Q: What does r2SCAN give for O_i point defect near the interface of a-HfO₂ on a-In₂O₃ (3.1 Å into the amorphous HfO2 from interface 1, bonded to 3 Hf at charge 0, bonded to 3 Hf at charge -2, Fermi level at the VBM of amorphous In2O3, against O2 molecules) (remark: one site in one model; not converged with the cell's size; its depth differs with its charge; not checked against measurements)?
A: The formation energy, charge state -1 is 1.02 eV.

Q: What does HISS give for the Mg(Si)-V(O) associate in quartz (SiO₂) [P3₂21, trigonal] (total magnetic moment 1 μB for q = -1 and 0 μB for q = -2, metastable configuration at q = -2) (remark: such values missed their lab check)?
A: The FWHM at 0 K of the luminescence from hole capture by a centre of charge -2 is 0.71 eV.

Q: What does DD-PBE0 on HSE06 geometries give for Be on C's site in 4H-SiC [P63mc] (4H polytype, charge -1, spin 1/2, on the quasi-cubic site of C, about Cs symmetry, nucleus: Si with 3 C at 1.90 to 1.91 Å and 1 Be at 1.97 Å, 1.97 Å from the atom with the most spin, mean of 2 alike)?
A: The net unpaired spin inside the atomic Voronoi polyhedron is 0.006 electrons.

Task: estimate the transition-state theory with Eckart tunneling on ωB97M-V//ωB97X-D3(BJ) result for the exchange reaction SiH₃OCH₃(g) + AlH₃(g) → SiH₄(g) + AlH₂(CH₃O)(g) (remark: not checked against measurements; overstated, as the saddle lies below the reactants).
Answer: log10 of the per-collision reaction probability at 100 °C in the high-pressure limit 0.0, log10 of the per-collision reaction probability at 200 °C in the high-pressure limit -0.3, log10 of the per-collision reaction probability at 300 °C in the high-pressure limit -0.8 and log10 of the per-collision reaction probability at 400 °C in the high-pressure limit -1.3

Q: What does RPBE at r²SCAN's lattice give for the Fe(Ga)-S(N) associate in GaN (charge state 0, Cs symmetry)?
A: The interatomic distance d_S–Ga from the defect S, averaged over 3 adjacent Ga atoms is 2.238 Å.

Task: estimate the r²SCAN+rVV10//rev-vdW-DF2 result for CH adsorbed on a silicon-terminated NbSi₂(101̄2) slab precovered with 2.0 nitrogen atoms per nm² (slab area 1.53 × 10⁻¹⁴ cm² per cell) (remark: the same calculation in rev-vdW-DF2 missed its lab check on clean surfaces; the surface itself rearranges; the search may have missed a lower arrangement of the layer).
Answer: formation energy ΔE_f with respect to gaseous CH₄ and H₂ 0.77 eV and weakening of adsorption relative to the clean surface (positive if weaker) -0.02 eV

Task: estimate the harmonic transition-state theory on r²SCAN+rVV10//rev-vdW-DF2 result for I* + H₂O* → OH* + HI* on Al-terminated NiAl(100) (remark: the same calculation in rev-vdW-DF2 missed its lab check on barriers; a lower minimum lies just before the saddle; no saddle was found on the path).
Answer: log10 of the forward rate constant in s⁻¹ at 200 °C, per site at unit coverages 3.1, log10 of the forward rate constant in s⁻¹ at 300 °C, per site at unit coverages 5.0 and log10 of the forward rate constant in s⁻¹ at 400 °C, per site at unit coverages 6.3

Task: estimate the LAK on r²SCAN geometries result for an H atom (neighbours Zn at 1.82 Å (which has 3 O), In at 1.88 Å (3 O); nearest O at 2.48 and 2.75 Å) at an O vacancy with one H 2.7 Å away (charge 0; as H on metal; the missing O was bonded to 1 In, 1 Ga and 1 Zn; the metals nearest to the vacant site are In at 2.0 Å, Zn at 2.1 Å, Zn at 2.3 Å, Zn at 3.1 Å and In at 3.2 Å) in amorphous-phase InGaZnO₄ (remark: not checked against measurements; a learned potential made the glass; the structure isn't a minimum in HSE06; it may ionize in a larger cell; this form is never the stable one in HSE06).
Answer: Fermi contact term of the ¹H hyperfine interaction 157 MHz, principal hyperfine parameter A_ii of ¹H (smallest in magnitude) 153 MHz, ¹H hyperfine coupling tensor principal component (intermediate in magnitude) 156 MHz and ¹H hyperfine interaction along the principal axis of strongest coupling 161 MHz

Q: What does r²SCAN+rVV10 give for the reaction In-O + HBr → In-Br + H-O of one molecule with one In-O bond in vitreous In₂O₃ (at a typical 2.24 Å In–O bond (attacked In with CN = 6 to O, leaving O bound to 4 In, angles 90°, 110° and 167° to the bond), final state) (remark: a learned potential made the glass; other bonds change too; the molecule falls apart with no barrier)?
A: The d(In–O) between the attacked and leaving atoms is 3.47 Å, the separation between the In under attack and the incoming molecule's Br is 2.62 Å, the interatomic distance between the reacting molecule's Br and the migrating H is 2.14 Å and the distance between the leaving-group oxygen and the transferring hydrogen is 0.98 Å.

Task: estimate the HSE06 ΔSCF on r²SCAN geometries result for Si on Hf's site next to Y on Hf's site in monoclinic HfO2 [P21/c] (charge -1, atom: Y with 7 O at 2.13 to 2.38 Å, part of the defect) (remark: such values missed their lab check, which had only other elements).
Answer: Y 3d core-level shift with respect to Y_Hf in the -1 charge state 0.46 eV

Task: estimate the r2SCAN result for beryllium on the silicon site at the undissociated 60° dislocation in Si [Fd3̄m, cubic] (Burgers vector 1/2⟨110⟩, line along ⟨110⟩, glide plane (111), core structure: glide set, with a 5/7 ring and its core atoms paired along the line, one defect per 15.4 Å of line).
Answer: distance between beryllium and its closest atom in the bulk, charge -2 2.21 Å and Löwdin charge of Be in the bulk, charge state -2 1.36 e

Task: estimate the PBEsol ΔSCF on r²SCAN+rVV10 geometries result for a Sn atom (in C6H18N3Sn; bonded to 3 N, and to 2 O of the surface) of the adsorbed product of the step Sn(NMe2)4 → Sn(NMe2)3* + NMe2* on pristine wurtzite ZnO(101̄0) (surface coverage 0.75 nm⁻²) (remark: its lab check passed, but had no case like this; its calibration, in a metal, may not carry over; the product may have lower forms).
Answer: Sn 3d5/2 BE (vs. E_vac of the adsorbate-free surface, one-point calibration to experiment) 491.84 eV

Task: estimate the LAK on r²SCAN geometries result for an O atom (neighbours Ga at 1.88 Å (which has 5 O), Ga at 1.98 Å (6 O), In at 2.18 Å (5 O), In at 2.50 Å (4 O); 2.75 Å from the defect) at an O vacancy (charge 0; the missing O was bonded to 4 In; nearest metals In at 1.6 Å, In at 2.2 Å, In at 2.2 Å, In at 2.6 Å and In at 3.6 Å) in amorphous In-Ga oxide (In:Ga = 2:1) (remark: such values missed their lab check; a learned potential made the glass).
Answer: ¹⁷O QCC (C_Q) 3.50 MHz and asymmetry parameter η of the electric field gradient tensor 0.87

Q: What does HSE06-D3(BJ)//r²SCAN+rVV10 give for the ligand transfer F* + Zn(C2H5)2 → C2H5* + ZnF(C2H5), which hands C2H5 to a top Al atom (originally bonded to 4 F and 2 O) on amorphous form of AlOF (periodic surface cell, 1.39 nm² in area) (remark: r2SCAN+rVV10 missed its lab check on barriers; one site of one small amorphous model; the starting site has a lower form)?
A: The activation energy from the adsorbed state is 0.87 eV, the apparent activation barrier relative to the separated reactants is 0.13 eV and the energy barrier of the back reaction from the adsorbed products is 0.26 eV.

Task: estimate the rev-vdW-DF2 result for Mo((CH3)3CN)2(N(CH3)2)2 adsorbed on Mo(321) precovered with 7.8 H per nm² (1.67 nm² cell) (remark: this method missed its lab check on clean surfaces; an adsorbed state may be short-lived).
Answer: weakening of adsorption relative to the clean surface (positive if weaker) 0.49 eV

Q: What does G0W0@ωB97X-D3(BJ)//ωB97X-D3(BJ) give for gaseous SiCl4(PMe3) (name: tetrachloro(trimethylphosphine)silicon)?
A: The binding energy of occupied level 1, counted from the highest, with levels of like energy grouped is 9.7 eV, the binding energy of occupied level 2, counted from the highest, with levels of like energy grouped is 10.5 eV, the binding energy of occupied level 3, counted from the highest, with levels of like energy grouped is 11.3 eV, the binding energy of occupied level 4, counted from the highest, with levels of like energy grouped is 12.1 eV, the binding energy of occupied level 5, counted from the highest, with levels of like energy grouped is 13.0 eV and the binding energy of occupied level 6, counted from the highest, with levels of like energy grouped is 13.8 eV.